Computed values

formula & space group & system & functional & result \\
\hline
BaSr3SeTe3 & Amm2 & -1% biaxial strain in the (010) plane & TPSSh & calculated band gap E_g 2.28 eV \\
ScFe5 & P6/mmm & - & MACE-MPA-0 (machine-learned potential) & elastic stiffness c44 80.63 GPa; Poisson's ratio from the Hill-averaged bulk and shear moduli 0.236; longitudinal sound velocity v_l (polycrystalline) 5.906 km/s; v_t (polycrystal) 3.472 km/s; Debye temperature from elastic constants 480.1 K \\
LiNbPt2 & P4/mmm & +1% biaxial strain in the (001) plane & SevenNet-0 (machine-learned potential) & E_strained − E_unstrained 1.747 meV per atom; ⟨σ_∥⟩ (tension positive) 1.774 GPa \\
Li2CaPbCl6 & R3 & -1.5% uniaxial strain along [0001] & DFT (PBEsol) & CBM effective mass 1.05 mₑ \\
PbHgSe2 & P4/mmm & - & HSE06 hybrid DFT & DOS near E_F (about ±0.2 eV) 0.184 states/eV per atom; Fermi velocity averaged over the Fermi surface 8.032 10⁵ m/s \\
Ba2AlO3Br & P4/nmm & - & MACE-MPA-0 (machine-learned potential) & Voigt–Reuss–Hill shear modulus 18.52 GPa; E_VRH 45.18 GPa; elastic stiffness c11 86.27 GPa; elastic stiffness c12 52.18 GPa; elastic stiffness c13 5.56 GPa; elastic stiffness c33 21.17 GPa \\
FeCo9Zn2 & P4/mmm & - & PBEsol+DMFT & largest long-lived d-shell local moment in the paramagnetic state 1.544 μ_B; highest instantaneous on-site magnetic moment of the d electrons 2.263 μ_B; mass enhancement factor 2.651 \\
CuAlOSe & P4/nmm & at 0.5 GPa & rev-vdW-DF2 & DOS near E_F (about ±0.2 eV) 0.254 states/eV per atom \\